Simulation summary

Os(Ti) in rutile (titanium(IV) oxide) (spin-polarized, total moment 2 μB at charge state 0 and 1 μB at charge state -1) was studied in r2SCAN (remark: depends on the cell's size; such energies were too low in their lab check), where its vertical photoionization energy (electron release from charge -1) equals 0.72 eV.
Within DD-r²SCAN, Mg(Zr) in monoclinic zirconium(IV) oxide (spin-polarized, total moment 2 μB at charge state +2 and 1 μB at charge state +1) (remark: the same atoms are lower as another defect; the host also self-traps holes; such values missed their lab check) is found to have a vertical photoionization energy (hole release from charge +2) of 1.99 eV.
Within HISS, interstitial O in cubic Y2O3 (Ia-3) (net spin 1 μB at charge +1 and 0 μB at charge 0) (remark: the host also self-traps holes; such values missed their lab check) is found to have a vertical photoionization energy (hole release from charge +1) of 2.99 eV.
The Pt(Si)-Bi(Si) associate in elemental silicon-I (spin-polarized, total moment 0 μB at charge state +1 and 1 μB at charge state 0) was studied in r2SCAN (remark: the spin is unsure; such energies were too low in their lab check), where its vertical photoionization energy (electron release from charge 0) equals 0.59 eV and its vertical emission energy if radiative (hole capture at charge 0) equals 0.19 eV.